Computed values

## clean MgO(100), surface Mg atom (bonded to 5 O, and to N of the adsorbate; 0.2 Å above the adsorbate-free surface's top heavy atom; one of 3 alike) beside intact adsorbed Ti(NMe2)4, 0.71 nm⁻² coverage
r²SCAN+rVV10 results
shortest bond length Mg-O: 2.08 Å
longest bond length Mg-O: 2.27 Å
bond length Mg-N (to the adsorbate): 2.33 Å